DFT results

SrCuGaP2 (P21/c) was studied in DFT (r2SCAN), where its heat of formation equals -0.74 eV/atom. Within r2SCAN+rVV10, MoMn3AlAs4 (Pm) is found to have a mass density of 6.03 g/cm³, an energy relative to the most stable decomposition products of 115 meV/atom, a cohesive energy (E_coh) of 3.94 eV/atom and an electronic density of states at the Fermi level N(EF) of 0.38 per eV per atom. AgGaPo2 (P3m1) was studied in r2SCAN+rVV10, where its heat of formation equals 0.01 eV/atom. ScGaHfO5 (P-1) was studied in DFT (r2SCAN), where its heat of formation equals -3.25 eV/atom. AuCrS2 (P63/mmc) (transition: Néel) was studied in r2SCAN fit to orders, where its mean-field T_N from exchange constants fitted to magnetic orderings equals 141 K, its Weiss temperature θ from a fit to spin-configuration energies equals 79 K, its magnon band width W_mag (fit to spin configurations) equals 39 meV and its magnon speed from a fit to the energies of magnetic configurations equals 5.8 km/s. Within DFT (r2SCAN), Ca3Si4 (P63/m) is found to have a magnetic moment of 0.00 μB per atom. Within hybrid DFT (HSE06), Ca3MoO5 (Cc) (remark: the magnetic order is undecided) is found to have a maximum on-site magnetic moment of 1.08 μB, a volume magnetization μ0M of 0.20 T and an energy by which FM order is favored over the best competing order of 0.0 meV per magnetic atom. Within r2SCAN+rVV10, LiYTeSe (R3m) is found to have a volume of 25.6 Å3/atom. Within revTPSS, FeCo2B (Pnma) is found to have a magnetic moment of 1.20 μB per atom. Sr5GeAs2 (Pnma) was studied in DFT (r2SCAN), where its mass density equals 3.55 g/cm³, its energy relative to the most stable decomposition products equals 161 meV/atom and its cohesive energy (E_coh) equals 3.25 eV/atom. MnPd2Zn3 (P4/mmm) was studied in DFT (r2SCAN), where its volume equals 14.1 Å3/atom. Within DFT (PBEsol), HfOs3B(1 1 0) surface (Pm-3m) is found to have a surface formation energy of 3.23 J/m2.